Calculated properties

## WS2 (space group P63/mmc), +1.6% biaxial strain in the (0001) plane
PET-OMAD-S+D3(BJ) (machine-learned potential) results
strain energy per atom: 8.307 meV atom⁻¹
direction-averaged in-plane stress σip (positive for tension): 4.892 GPa

## ordered Mg0.375Zn0.625S0.875Se0.125 (space group P3m1), -1% biaxial strain in the (11-20) plane
PET-OMat-S (machine-learned potential) results
strain energy per atom: 1.462 meV atom⁻¹
direction-averaged in-plane stress σip (positive for tension): -1.061 GPa

## In3Ga2AlN6 (space group Cm), +2.4% shear strain between [001] and [010]
DFT (PBE) results
strain energy per atom: 1.662 meV atom⁻¹
τ_shear: 1.626 GPa

## full-Heusler TiFe2Sn, +3.38% shear strain between [001] and [110]
DFT-LDA results
strain energy per atom: 5.506 meV atom⁻¹
τ_shear: 4.062 GPa

## Fe2CoNi (space group P4/mmm), +3% shear strain between [001] and [100]
EAM (force field) results
strain energy per atom: 3.760 meV atom⁻¹
τ_shear: 3.494 GPa

## La3YO6 (space group Pm), -1.5% biaxial strain in the (001) plane
BLYP results
strain energy per atom: 1.825 meV atom⁻¹
direction-averaged in-plane stress σip (positive for tension): -1.182 GPa

## B2 NiAl (space group Pm-3m), -1.6% uniaxial strain along [001]
PET-OMat-S (machine-learned potential) results
strain energy per atom: 0.923 meV atom⁻¹
tension-positive uniaxial stress: -1.638 GPa

## ordered AlAs0.5Sb0.5 (space group R3m), +2% uniaxial strain along [11-20], other dimensions held
DFT (PBEsol) results
strain energy per atom: 3.370 meV atom⁻¹
tension-positive uniaxial stress: 2.088 GPa

## Zn3S2Se (space group Cc), -2.4% uniaxial strain along [100]
PET-OMat-S (machine-learned potential) results
strain energy per atom: 3.246 meV atom⁻¹
tension-positive uniaxial stress: -2.016 GPa

## corundum-type diindium trioxide (space group R-3c), +2% biaxial strain in the (0001) plane
PET-OMat-S (machine-learned potential) results
strain energy per atom: 9.164 meV atom⁻¹
direction-averaged in-plane stress σip (positive for tension): 5.402 GPa

## Ga5AlN6 (space group P31m), +4.5% biaxial strain in the (0001) plane, other dimensions held
DFT (PBEsol) results
strain energy per atom: 60.27 meV atom⁻¹
direction-averaged in-plane stress σip (positive for tension): 17.45 GPa

## hcp copper (space group P63/mmc), +1.2% biaxial strain in the (11-20) plane
PET-OMat-S (machine-learned potential) results
strain energy per atom: 2.287 meV atom⁻¹
direction-averaged in-plane stress σip (positive for tension): 2.599 GPa